First-principles data

* wurtzite aluminium nitride (P63mc), Li substitutional on Al complexed with a Sc substitutional on Al, charge 0, spin 1, about Cs symmetry, nucleus: N with 3 Al at 1.88 to 1.91 Å and 1 Li at 2.16 Å, with the most spin, mean of 2 alike: r2SCAN on HSE06 geometries (remark: in a test radical the isotropic part was over 25% off the all-electron value) isotropic hyperfine parameter A_iso of ¹⁴N 19.7 MHz, ¹⁴N anisotropic hyperfine constant b (A∥ = a + 2b) 16.0 MHz